| crystal | space group | method | result | experimental value |
|---|---|---|---|---|
| W-Os compound WOs3 | Pmmn, #59 | DFT-r2SCAN | ρ_calc 21.66 g/cm3; cohesive energy of the solid 8.11 eV/atom; DOS at the Fermi level 0.742 per eV per atom | - |
| CdCu5Ba6Li5Ge4Si2S24 | P1, #1 | DFT-r2SCAN | ρ_calc 3.73 g/cm3; cohesive energy of the solid 4.14 eV/atom | - |
| W3Ni12Ge | P4/mmm | DFT-r2SCAN | ρ_calc 12.03 g/cm3; energy relative to competing phases 31 meV/atom; cohesive energy of the solid 5.31 eV/atom; DOS at the Fermi level 0.47 per eV per atom | - |
| Be4TeSe3 | P3m1, #156 | r2SCAN+rVV10 | ρ_calc 4.52 g/cm3; energy relative to competing phases 44 meV/atom; cohesive energy of the solid 4.05 eV/atom | - |
| Sb4TeSe5 | C2/m, #12 | r2SCAN+rVV10 | ρ_calc 5.98 g/cm3; energy relative to competing phases 39 meV/atom; cohesive energy of the solid 2.95 eV/atom | - |
| Ba-Pd-Bi compound Ba6PdBi2 | P-62m, #189 | r2SCAN+rVV10 | ρ_calc 6.06 g/cm3; energy relative to competing phases 86 meV/atom; cohesive energy of the solid 3.28 eV/atom; DOS at the Fermi level 0.87 per eV per atom | - |
| Co3NaGeO8 | R-3m, #166 | DFT-r2SCAN | ρ_calc 4.36 g/cm3; energy relative to competing phases 25 meV/atom; cohesive energy of the solid 4.66 eV/atom; DOS at the Fermi level 0.20 per eV per atom | - |
| Sr8O7 (strontium oxide) | P4/mmm, #123 | r2SCAN+rVV10 | ρ_calc 4.85 g/cm3; energy relative to competing phases 59 meV/atom; cohesive energy of the solid 5.15 eV/atom; DOS at the Fermi level 0.09 per eV per atom | - |
| Sb2Se3 | P21/m | r2SCAN+rVV10 | ρ_calc 5.58 g/cm3; energy relative to competing phases 23 meV/atom; cohesive energy of the solid 3.01 eV/atom | Sb2Se3 (Pnma): density 5.81 g/cm³ (300 K), cohesive energy 2.82 eV per atom (heats of formation) |
| Co-Ni compound CoNi | Pmma, #51 | DFT-r2SCAN | ρ_calc 9.19 g/cm3; energy relative to competing phases -9 meV/atom; cohesive energy of the solid 4.71 eV/atom; DOS at the Fermi level 0.55 per eV per atom | - |
| D019 PtCo3 | P63/mmc, #194 | DFT-r2SCAN | ρ_calc 12.88 g/cm3; energy relative to competing phases -49 meV/atom; cohesive energy of the solid 5.08 eV/atom; DOS at the Fermi level 0.49 per eV per atom | - |
| PdBa6Ge14Si9O54 | P3, #143 | DFT-r2SCAN | ρ_calc 4.43 g/cm3; energy relative to competing phases 19 meV/atom; cohesive energy of the solid 5.55 eV/atom | - |
| Pd-Ga-Sn compound Pd3Ga2Sn4 | P-3m1, #164 | DFT-r2SCAN | ρ_calc 8.22 g/cm3; energy relative to competing phases 52 meV/atom; cohesive energy of the solid 3.80 eV/atom; DOS at the Fermi level 0.37 per eV per atom | - |
| Cu2VI5 | Pm | DFT-r2SCAN | ρ_calc 5.27 g/cm3; energy relative to competing phases 22 meV/atom; cohesive energy of the solid 2.79 eV/atom; DOS at the Fermi level 0.66 per eV per atom | - |
| LiVF6 (lithium vanadium fluoride) | P-31c, #163 | r2SCAN+U+rVV10 | ρ_calc 2.90 g/cm3; energy relative to competing phases 62 meV/atom | - |
| YAl3C3 (yttrium aluminum carbide) | Pbca, #61 | DFT-r2SCAN | ρ_calc 3.90 g/cm3; energy relative to competing phases -81 meV/atom; cohesive energy of the solid 5.82 eV/atom | - |